Computed values

Task: estimate the DD-PBE0 on HSE06 geometries result for N on B's site next to N on B's site in h-BN in P63/mmc (at the measured lattice, charge -1, spin 1/2, about C1 symmetry, nucleus: N with 1 N at 1.40 Å and 1 B at 1.41 Å, 2.21 Å from the atom with the most spin) (remark: a lower, rearranged state exists).
Answer: a_iso(¹⁴N) 49.0 MHz, ¹⁴N dipolar HFCC A_dip (A∥ = A_iso + 2A_dip) 12.2 MHz, ¹⁴N quadrupole coupling constant e²qQ/h 5.18 MHz and integrated spin magnetization in the atom's Voronoi volume 0.215 electrons

Q: What does DFT-PBEsol give for the band of the symmetric C-H stretch of CH3 bonded to N (the higher in wavenumber of 2 such; one mode per cell) at the reacting site after the step N-H* + Hf(NMe2)4 → N-Hf(NMe2)3* + HNMe2 on amorphous Si3N4 surface terminated with 4.3 NH2 and 4.3 NH groups per nm² (1.2 nm² cell) (remark: one small patch, and a learned potential made the glass; the product may have lower forms)?
A: The mean internuclear distance r of the bonds taking part in the stretch is 1.110 Å.

Task: estimate the result of a mean-field microkinetic model on RPBE//rev-vdW-DF2 (worse than guessing on published processes) for thermal ALD of MoSi2 on Mo/Si-terminated tetragonal MoSi2(110) from MoBr4, then Si2Cl6, then H2 (doses: 10 Pa for 2 s then 100 Pa for 10 s then 100 Pa for 10 s, with 5 s purges) (remark: this model missed its lab check; growth from the precursor alone may be false; some by-products' volatility is assumed; self-limited growth, off the film's composition; the amount may depend on the film's assumed reach).
Answer: net areal density of Mo atoms added per cycle at 300 °C 5.4 atoms/nm², net areal density of Si atoms added per cycle at 300 °C 6.7 atoms/nm², net areal density of Mo atoms added per cycle at 400 °C 0.97 atoms/nm² and net areal density of Si atoms added per cycle at 400 °C 0.31 atoms/nm²

Q: What does PBEsol ΔSCF on r2SCAN+rVV10 geometries give for a C atom (in C6H19HfInN3O2; bonded to 3 H and N; 1.3 Å above the adsorbate-free surface's top heavy atom) of the adsorbed product of the step In-O-H* + Hf(NMe2)4 → In-O-Hf(NMe2)3* + HNMe2 (earlier: InMe3 binds at O-H and loses Me as CH4, then H2O replaces the grafted group's Me with OH, releasing CH4 (twice)) on (101)-oriented α-cristobalite SiO2 with a single-silanol surface concentration of 4.9 × 10¹⁴ cm⁻² (coverage 0.61 per nm²) (remark: not checked against measurements; the product may have lower forms)?
A: The C 1s core-level shift (CLS) vs. C bonded to 3 H and N in gas-phase TDMAH, averaged over 8 such atoms is -0.06 eV.

Q: What does hybrid DFT (HSE06) give for substitutional lithium on the zinc site complexed with substitutional tin on the gallium site (Li_Zn–Sn_Ga) in monoclinic InGaZnO4 in P2/m (Ga and Zn ordered in rows, charge +1, spin 1/2, about C1 symmetry, nucleus: Ga with 5 O at 1.86 to 2.10 Å, 1.98 Å from the atom with the most spin) (remark: the isotropic part lacks core polarization)?
A: The principal value of A(⁶⁹Ga) closest to zero is -62.5 MHz, the intermediate-magnitude principal value of the ⁶⁹Ga hyperfine tensor is -64.2 MHz and the largest-magnitude principal value of the ⁶⁹Ga hyperfine tensor is -66.6 MHz.

Q: What does DFT (r2SCAN) give for an O atom (bonded to 4 Zn; 2.78 Å from the defect) at an O vacancy holding one H (charge -1; as H on metal; the missing O was bonded to 2 Ga and 1 Zn; nearest metals Ga at 1.4 Å, Ga at 1.6 Å, Zn at 1.7 Å, Zn at 3.2 Å and Zn at 3.3 Å) in amorphous gallium zinc oxide with an atomic Ga:Zn ratio of 1:5 (remark: such values missed their lab check; a learned potential made the glass; it may ionize in a larger cell; metals trap two of the electrons, and in HSE06 such forms are almost never as stable as charge +1)?
A: The C_Q(¹⁷O) is 1.66 MHz and the ηQ is 0.51.

Q: What does DFT (r2SCAN) give for Pb on Ga's site in wurtzite GaN in P63mc (charge -1, atom: Pb with 4 N at 2.33 to 2.41 Å, part of the defect)?
A: The QTAIM atomic charge of Pb in the ground state is 1.05 e.

Q: What does PBEsol on HSE06 geometries give for bismuth on a lattice site complexed with phosphorus on a lattice site (Bi_Ge–P_Ge) in Ge (at the measured lattice, charge +1, spin 1/2, about Cs symmetry, nucleus: Ge with 3 Ge at 2.43 Å and 1 Bi at 2.70 Å, 4.48 Å from the atom with the most spin) (remark: this charge is never the stable one; rough, as it's sensitive to the k-mesh; the isotropic part lacks core polarization)?
A: The isotropic hyperfine coupling A_iso of the ⁷³Ge nucleus is -0.58 MHz and the anisotropic ⁷³Ge hyperfine coupling constant b (A∥ = a + 2b) is -2.24 MHz.